Computed values

We ran r2SCAN on an O atom (of a hydroxyl; neighbours Zn at 1.96 Å (which has 5 O), Ga at 2.10 Å (5 O), Zn at 2.40 Å (5 O); H at 0.973 Å; 0.97 Å from the defect) at interstitial H (charge +1; as a hydroxyl; nearest metals Zn at 2.4 Å, Ga at 2.7 Å, Zn at 2.8 Å, Ga at 2.8 Å and Zn at 2.9 Å) in underdense amorphous InGaZnO4 of density 5.53 g/cm³ (remark: such values missed their lab check; a learned potential made the glass) and found that its ¹⁷O C_Q is -6.65 MHz and its quadrupolar asymmetry is 0.78.
We ran ωB97X-D3(BJ) on the reactant-side complex (gas-phase ligand exchange, WBr5 + Al(CH3)3 → W(CH3)Br4 + Al(CH3)2Br) (doublet) and found that its r(Al–Br) for the bond made in the reaction is 2.71 Å and its bond order (Mayer) of the Al–Br bond formed on going from reactants to products is 0.28.
When the band of the Ga-C stretch of CH3 bonded to Ga and Mo (one mode per cell) at the reacting site after the step GaMe3 → GaMe2* + Me* on Mo(110) with no preadsorbed species (1.1 nm² cell) is calculated with rev-vdW-DF2 (remark: such values missed their lab check in r2SCAN+rVV10; the product may have lower forms), the harmonic vibrational frequency is 421 cm^-1.
When a defect pair of a tantalum-for-hafnium substitution and a magnesium-for-hafnium substitution in ordered Hf0.5Zr0.5O2 (Pc, No. 7) (polar orthorhombic phase, Hf and Zr in alternate (001) planes, charge -2, spin 1/2, about C1 symmetry, nucleus: Zr with 7 O at 2.04 to 2.27 Å, 3.41 Å from the atom with the most spin) is calculated with HSE06 (remark: hardly checked against measurements for such a metal; the isotropic part is numerically unsure by about 3 MHz; the isotropic part lacks core polarization), the zirconium-91 principal hyperfine coupling (smallest in magnitude) is -8.04 MHz, the ⁹¹Zr principal hyperfine coupling constant of intermediate magnitude is -8.86 MHz and the ⁹¹Zr hyperfine interaction tensor eigenvalue of greatest magnitude is -10.1 MHz.
When Ag(100) + 9.0 F/nm² (adsorbed on the bare surface) (1.33 nm² cell) is calculated with rev-vdW-DF2//r²SCAN+rVV10 (remark: r2SCAN+rVV10 missed its lab check on level shifts), the work function Φ is 7.08 eV and the work function change upon surface modification is 2.55 eV.
When the nearest metal to an H on metal at interstitial H (charge -1) in amorphous ternary oxide containing gallium and zinc in a mole ratio of 2 to 1 is calculated with HSE06 on r²SCAN geometries (remark: such values missed their lab check; a learned potential made the glass; some sites include a lasting rearrangement of the glass; most sites probably have a lower form), the highest gallium-71 quadrupolar coupling magnitude C_Q across 24 sites where the atom is gallium is 36.9 MHz, the SD (1σ) of absolute ⁷¹Ga C_Q values (24 Ga sites) is 8.6 MHz, the mean magnitude of the ⁷¹Ga quadrupole coupling constant C_Q over the 15 sites bonded to 3 O and 1 H is 21.3 MHz and the mean magnitude of the ⁷¹Ga quadrupole coupling constant C_Q over the 8 sites bonded to 4 O and 1 H is 23.0 MHz.
We ran optB86b-vdW on r²SCAN geometries on vacancy-mediated lanthanum diffusion in Ti2AlC (P63/mmc, No. 194) (on Al's site, paired with a vacancy of Al) (remark: the same calculation in r2SCAN missed its lab check) and found that its activation energy of diffusion at a fixed vacancy concentration is 0.31 eV.
When a surface O atom (bonded to 2 H and Al; donating an H bond to O; 0.3 Å below the adsorbate-free surface's top heavy atom) beside intact adsorbed pyridine on (0001) face of alpha-phase Al2O3, hydroxylated to 5.1 terminally bound and 5.1 bridge-bonded OH per nm² (coverage 0.73 per nm²) is calculated with r²SCAN+rVV10 (remark: a bond of the surface opens), the distance from O to its nearest bonded H neighbour is 0.97 Å, the maximum O–H bond length is 1.02 Å, the O-Al bond distance is 1.96 Å and the hydrogen-bond distance from the donated H to the O acceptor is 1.53 Å.
We ran harmonic transition-state theory on RPBE//rev-vdW-DF2 on the reaction SiCl4* → SiCl3* + Cl* on Si-terminated IrSi(011) (axes b < a < c) precovered with 3.8 PF3 per nm² (1.57 nm² cell) (remark: may be too fast, as any rise to the separated fragments isn't counted) and found that its log10 of the reactive sticking coefficient at 300 °C, neglecting site blocking by the layer is -28.0.
When the gas-phase dissociative ionization e⁻ + SeH(NHtBu) → Se(NHtBu)⁺ + H + 2 e⁻ is calculated with CCSD(T)//ωB97X-D3(BJ) (remark: not checked against measurements), the 0 K thermochemical threshold energy is 10.40 eV.
When the etch step (*NH)(*O)Si(OH)2 + H2O(g) → (*O)Si(OH)3 + *NH2 (H2O breaking the Si-N back bond, with a neighbouring group of the surface as the proton's relay; once the site has reacted with 1 H2O) on non-crystalline Si2N2O with functional groups at areal densities of 1.7 nm⁻² (NH2), 3.4 nm⁻² (OH) and 3.4 nm⁻² (NH) (at the Si that starts bonded to O at 1.62, O at 1.63, O at 1.66 and N at 1.71 Å, whose 1.71 Å bond breaks, 1.18 nm² cell) is calculated with r²SCAN+rVV10 (remark: not checked against measurements; one patch of a glass that a learned potential made; one site of one small amorphous model; the surface is metastable, as it has a lower form), the reactant adsorption energy (negative if bound) is -0.75 eV and the reaction energy ΔE at the best site identified (product minus isolated reactants) is 0.68 eV.
When Cu on Zn's site next to S on O's site in wurtzite ZnO (P63mc) (in its lowest form at each charge) is calculated with DD-r²SCAN (remark: not checked against measurements), the minimum principal component of the elastic dipole tensor, charge state +2, Fermi level at the valence band maximum (positive for expansion) is 15.3 eV, the elastic dipole P_mid (intermediate eigenvalue, positive for outward expansion of the crystal), charge +2, E_F = VBM is 23.0 eV and the maximum eigenvalue of the elastic dipole tensor P_ij for q = +2 and E_F = E_VBM (positive = expansive) is 24.8 eV.
We ran RPBE-D3//r²SCAN+rVV10 on GeH4 adsorbed on bare β-Si3N4(0001) (coverage 0.67 per nm², intact) (remark: not checked against measurements; the surface is metastable, as it has a lower form; at best metastable, as a reacted form is lower in r2SCAN+rVV10) and found that its adsorption energy, negative when adsorption is favourable is -0.87 eV.
When the band of the skeletal bend at C bonded to two C, Co and N (mixed with the skeletal bend at CH bonded to two C and Co; the 2nd highest in wavenumber of 3 such; one mode per cell) at the reacting site after the step aniline → NHPh* + H* (aniline dissociates at a bond to H) on Co(0001) with no preadsorbed species (0.8 nm² cell) is calculated with rev-vdW-DF2 (remark: such values missed their lab check in r2SCAN+rVV10; the product may have lower forms), the harmonic vibrational frequency is 486 cm^-1.
When a surface Hf atom (bonded to 6 O, and to N of the adsorbate; 3.2 Å below the adsorbate-free surface's top heavy atom) beside intact adsorbed HNEt2 on amorphous HfO2 bearing 6.7 OH groups per square nanometer (coverage 0.84 per nm²) is calculated with HSE06 ΔSCF on r²SCAN+rVV10 geometries (remark: its lab check passed, but had no case like this; one small patch, and a learned potential made the glass; less sure for a transition metal in a compound), the Hf 4f7/2 relative binding energy (substrate line set to zero) is 0.23 eV.
When an yttrium-for-zirconium substitution in zircon-type ZrSiO4 (charge 0, spin 1/2, about C1 symmetry) is calculated with PBEsol on HSE06 geometries (remark: the defect's images may have set the spin's place), the total spin population on the O atoms is 1.03 electrons, the total spin population on the Si atoms is -0.01 electrons, the total spin population on the Y atoms is 0.00 electrons and the total spin population on the Zr atoms is -0.02 electrons.
When a Ga atom (neighbours O at 1.87, 1.87 and 1.95 Å; H at 1.56 Å; nearest metal Ga at 3.03 Å; 1.56 Å from the defect) at an O vacancy holding one H (charge +1; as H on metal; the missing O was bonded to 2 Ga and 1 Zn; nearest metals Ga at 1.8 Å, Ga at 2.2 Å, Zn at 2.4 Å, Ga at 2.9 Å and Ga at 3.1 Å) in amorphous ternary oxide containing gallium and zinc in a mole ratio of 5 to 1 is calculated with HSE06 ΔSCF on r²SCAN geometries (remark: not checked against measurements; a learned potential made the glass; without the cell's charged background, about 0.2 eV higher per unit of positive charge), the ΔE_B(Ga 2p) with respect to the pristine-film Ga average is 0.41 eV.
When RuO4 on the (10-15) surface of ruthenium precovered with 8.9 CO species per nm² (1.35 nm² cell) is calculated with r²SCAN+rVV10//rev-vdW-DF2 (remark: the same calculation in rev-vdW-DF2 missed its lab check on clean surfaces; the layer rearranges into a higher form than its reference, and a lower one may exist; it may split as it lands; the search may have missed a lower arrangement of the layer), the ΔΔE_ads vs. clean surface (positive = weaker binding) is 2.25 eV.
We ran HSE06 + one-dimensional multiphonon theory on Cu on Ti's site in tetragonal SrTiO3 (I4/mcm) (net spin 2 μB at charge -1 and 1 μB at charge -2) (remark: depends on the cell's size; may include a distortion of the host itself; from an extrapolated curve; depends on where the coupling is taken; such values missed their lab check badly, and real capture can be far faster) and found that its direct multiphonon electron capture cross-section at 300 K, charge state -1 is 1.6e-18 cm², its direct multiphonon electron capture cross-section at 150 K, charge state -1 is 5.8e-19 cm², its direct multiphonon electron capture cross-section at 450 K, charge state -1 is 4.7e-18 cm², its C_n (300 K, direct multiphonon capture, defect charge q = -1 before capture) is 1.9e-11 cm³/s and its activation energy of the electron capture cross-section near 300 K, charge state -1 is 0.06 eV.
We ran DD-RSH-CAM on a bismuth-for-selenium substitution in cristobalite-like GeSe2 (I-42d, No. 122) (remark: this method missed its lab check on levels) and found that its PL band width W(300 K) for hole capture by the -1 state is 0.26 eV.
We ran r2SCAN on Mg-Ge codoped zincblende AlN with 4.17% and 4.17% of the cations replaced, respectively (stress-free, one quasi-random Al44Mg2Ge2N48 cell) (remark: not checked against measurements) and found that its energy above the wurtzite phase is 56.2 meV per formula unit.
We ran CCSD(T)//ωB97X-D3(BJ) on the gas-phase dissociative ionization e⁻ + AsMe2(SMe) → AsMe2 + SMe⁺ (rearranged) + 2 e⁻ (remark: not checked against measurements) and found that its 0 K thermochemical threshold energy is 10.49 eV.
We ran HSE06//r²SCAN+rVV10 on the reaction H(surface) + 1/2 Br2(g) → Br(surface) + 1/2 H2(g) on diamond(100)-(2×1), with one H on each dimer atom, after replacing 15.8 H per nm² by Br (1.01 nm² cell) (remark: r2SCAN+rVV10 missed its lab check on metals; a rebuilt layer, which a real surface needn't reach) and found that its mean differential reaction energy over the range from zero to this coverage is 2.00 eV.
We ran HSE06 ΔSCF on r²SCAN geometries on a rhodium-for-titanium substitution in rutile TiO2 (P42/mnm, No. 136) (charge -1, atom: Ti with 6 O at 1.89 to 2.01 Å, 2.9 Å from the defect) (remark: such values missed their lab check, which had only other elements) and found that its E_B(Ti 2p) − E_B(Ti 2p, perfect crystal) is -0.25 eV.
When the SiH3CH3 adsorbate on the Si termination of NbSi2(10-12) with an existing CH3O adlayer (7.8 CH3O nm⁻²) (1.53 nm² cell) is calculated with RPBE//rev-vdW-DF2 (remark: the same calculation in rev-vdW-DF2 missed its lab check on clean surfaces; the surface itself rearranges; an adsorbed state may be short-lived; it binds differently on the clean surface), the ΔΔE_ads vs. clean surface (positive = weaker binding) is 0.24 eV.
When (10-10) cleavage through a layer of substitutional F on N sites in TaN (P-6m2, No. 187) (WC-type structure, 2.95 F per nm² or 1 per 4 primitive cells of the plane, neutral cell, cut between atomic planes 1.70 Å apart, with N outermost on one side and Ta on the other, with F on the relaxed surface after cleaving, on the side cut with N outermost) is calculated with r2SCAN (remark: r2SCAN probably overstates the clean faces' magnetism), the F Bader charge is -0.80 e, the shortest F-Ta interatomic distance is 2.297 Å and the vertical position of F with respect to the outermost host atom (positive outward) is 0.14 Å.
We ran ωB97X-D3(BJ) on the transition state of the gas-phase oxidative addition Rh(hfac)(CO)2 + N2H4 → Rh(hfac)(NH2)2(CO)2 (singlet path; hfac: hexafluoroacetylacetonate) (remark: spin-contaminated) and found that its nitrogen–nitrogen separation in the breaking bond is 2.10 Å, its Mayer bond order of the breaking N-N bond is 0.55, its shorter forming Rh-N bond length is 1.97 Å, its Mayer bond order of the shorter incipient Rh-N bond is 0.75, its longer forming Rh-N bond length is 2.18 Å and its Rh–N Mayer BO, longer forming bond is 0.62.
We ran r²SCAN+rVV10 on a bismuth-for-sulfur substitution in hexagonal CdS and found that its bismuth Bader net charge at a total defect charge of +3 is 0.70 e, its bismuth Bader net charge at a total defect charge of +1 is -0.12 e, its bismuth Bader net charge at a total defect charge of 0 is -0.35 e and its bismuth Bader net charge at a total defect charge of -1 is -0.56 e.
When a defect pair of an yttrium-for-zirconium substitution and a fluorine-for-oxygen substitution in monoclinic ZrO2 (P21/c, No. 14) (charge 0, on the O site with 3 Zr at 2.05 to 2.16 Å, atom: O with 2 Zr at 2.00 to 2.11 Å and 1 Y at 2.16 Å, 2.2 Å from the defect) is calculated with PBEsol ΔSCF on r²SCAN geometries (remark: such values missed their lab check), the O 1s core-level shift relative to the same site in the perfect crystal is -0.18 eV and the O 1s core-level shift with respect to the site-averaged pristine bulk value is -0.41 eV.
When a cluster of 6 rhenium atoms on an octahedrally coordinated (1T) HfS2 monolayer (lowest form found, unreacted with the surface) is calculated with rev-vdW-DF2 (remark: the same calculation in r2SCAN+rVV10 missed its lab check; a much lower form may have been missed; rests on an intact structure that is metastable against reacting with the surface; the flat form isn't level), the binding energy per atom relative to isolated adatoms (positive = bound) is 1.11 eV, the formation energy per metal atom (reference: bulk metal) is 2.69 eV, the per-atom atomization energy of the supported cluster, to free atoms and the bare surface is 5.39 eV and the splitting energy into 4-atom + 2-atom adsorbed clusters is 4.37 eV.
We ran r2SCAN on IrO2 (P42/mnm, No. 136) (rutile-type structure, in shear on (110) along [001], other stresses relaxed) and found that its shear modulus G at small strain is 117 GPa.
When a Zn atom (bonded to 4 O; to 5 O without the defect; 3.11 Å from the defect) at interstitial H (charge -1; as a hydroxyl; nearest metals Ga at 2.3 Å, Zn at 2.4 Å, In at 2.9 Å, Zn at 3.1 Å and In at 3.3 Å) in amorphous phase of In-Ga-Zn-O with 2:1:2 cation stoichiometry is calculated with HSE06 on r²SCAN geometries (remark: such values missed their lab check; a learned potential made the glass; the structure isn't a minimum in HSE06; metals trap two of the electrons, and in HSE06 such forms are almost never as stable as charge +1; includes a lasting rearrangement of the glass), the ⁶⁷Zn quadrupolar coupling constant C_Q is 21.5 MHz.